GaVC2 (P63mc) was studied in PET-OMat-S+D3(BJ) (machine-learned potential), where its lowest ω_opt(Γ) (< 0 if imaginary) equals 69.58 cm⁻¹.
Within MACE-MPA-0+D3(BJ) (machine-learned potential), Bi5Sb3Se12 (Pm) is found to have a lowest ω_opt(Γ) (< 0 if imaginary) of 14.64 cm⁻¹.
Within PET-OMAD-S (machine-learned potential), CaZn2Ga2 (P4/nmm) is found to have a lowest ω_opt(Γ) (< 0 if imaginary) of 64.21 cm⁻¹.
ordered InGa0.5Al0.5O3 (P-6m2) was studied in PBE+D3(BJ)-ATM, where its lowest ω_opt(Γ) (< 0 if imaginary) equals 86.49 cm⁻¹.